Computed values

Q: What does r²SCAN give for Ca2VWO6 [P21/c]?
A: The elongation of the equilibrium crystal shape is 1.02, the flatness of the equilibrium crystal shape is 1.03, the Wulff area fraction of the main facet family is 21 %, the area-averaged γ of the equilibrium crystal shape (ECS) is 1.472 J/m², the formation energy of a 5-nanometer particle is -2.770 eV atom⁻¹ and the sphericity of the Wulff shape is 0.95.

Q: What does r²SCAN give for the (111) face of Al₁₂Si [Im3̄]?
A: The surface energy per unit area is 0.9 J/m².

Task: estimate the the study of doping limits (r2SCAN+rVV10, against HSE06's band edges) result for chalcopyrite magnesium silicon diphosphide.
Answer: EC − EF at the n-type doping limit -0.46 eV and p-type dopability limit above the valence band edge 0.29 eV

Q: What does r²SCAN give for MnCo₂Ga₄ [R3̄m]?
A: The volume is 13 A^3/atom.